Simulation summary

Q: What does PBEsol+D3(BJ) give for a sheet of H4MgCdO4 (C2/m) (2 layers)?
A: The cleavage energy is 1.05 J/m2.

Q: What does r²SCAN+D3(BJ) give for a sheet of Hf3Zr2S10 (C2/m) (2 layers)?
A: The cleavage energy is 0.35 J/m2.

Q: What does PBE+D3(BJ) give for a two-dimensional crystal of MoReS2Se2 (Cm) (1 monolayer)?
A: The cleavage energy is 0.60 J/m2.

Q: What does DFT (LDA) give for a two-dimensional crystal of CdCl2 (R-3m) (2-layer slab)?
A: The cleavage energy is 0.11 J/m2.

Task: estimate the PBE+D3(BJ) result for a sheet of WTeSe (Pm) (3 layers).
Answer: cleavage energy 0.60 J/m2

Q: What does DFT (LDA) give for a two-dimensional crystal of ZrSnSe4 (P2/m) (2-layer slab)?
A: The cleavage energy is 0.23 J/m2.

Q: What does rev-vdW-DF2 give for a two-dimensional crystal of ordered Sn0.5Ge0.5Se (Pmc21) (4-layer slab)?
A: The cleavage energy is 0.57 J/m2.

Q: What does DFT (LDA) give for a two-dimensional crystal of SnCuO2 (P4mm) (2-layer slab) (remark: doubtful)?
A: The cleavage energy is 0.47 J/m2.

Q: What does optB88-vdW give for a sheet of As (Cmce) (3 layers)?
A: The cleavage energy is 0.48 J/m2.

Q: What does PBE+D3(BJ) give for a two-dimensional crystal of ordered SnS1.5Se0.5 (Cm) (2-layer slab)?
A: The cleavage energy is 0.34 J/m2.

Q: What does r²SCAN+D3(BJ) give for a two-dimensional crystal of Sn2GeSe6 (C2/m) (2-layer slab)?
A: The cleavage energy is 0.32 J/m2.

Task: estimate the DFT (LDA) result for a sheet of r-BN (R3m) (1 layer).
Answer: cleavage energy 0.16 J/m2